DFT results

MgAg2SnTe3Se [Cm, monoclinic]
functional: HSE
volume: 32 Å³/atom

HfTi6Sn4 [R-3m, rhombohedral], (10-11)-oriented surface, 9.5 Å film
functional: GGA-PBEsol
surface energy: 1.8 J/m2

Ga4NP3 [P3m1], (11-20) surface, 9.2 Å film
functional: WC
ionization energy: 5.3 eV

CoNi [P-3m1, trigonal]
functional: DFT-LDA
computed band gap: 0.0 eV

IrNi2Sb6 [P-31m, trigonal], (10-10)-oriented surface, 11.5 Å film
functional: HSE
computed band gap: 0.0 eV

Co4Pd3Pt2Ni4 [Cm]
functional: EAM (force field)
shear modulus (Hill average): 53.24 GPa
Young's modulus (Hill average): 145.9 GPa
highest zone-centre vibration of the computed cell: 257.3 cm⁻¹
energy of mixing from Co4Pt5Ni4 and Co4Pd5Ni4 in the I4/m structure: 19.05 meV/atom
Poisson's ratio (Hill average): 0.370
longitudinal speed of sound in a polycrystal: 4.639 km/s

Rh5Cu [C2/m], (010) surface, 7.5 Å film
functional: HSE
density of states within about 0.2 eV of the Fermi level: 0.996 states/eV per atom

In5AlAs3PSb2 [Pm, monoclinic]
functional: HSE
computed band gap: 0.3 eV

TaTiCo4Al10 [C2/m, monoclinic]
functional: EAM (force field)
remark: doubtful: the cell and its end members may not have kept one structure
energy of mixing from TiCo2Al5 and TaCo2Al5 in the P2/m structure: -2.854 meV/atom

AlBP2 [Pmn2_1, orthorhombic], (100)-oriented surface, 15.5 Å film
functional: HISS
remark: doubtful: it includes the strain energy of another functional's geometry
surface energy: 0.6 J/m2

Pb4Ge2TeSe5 [C2/m, monoclinic]
functional: GGA-PBEsol
mean distance from Te to its 6 nearest neighbours: 3.094 Å
mean distance from Se to its 6 nearest neighbours: 2.977 Å

Fe3Al2Ge [P63/mmc], (10-10) surface, 4.2 Å film
functional: HSEsol
work function: 4.3 eV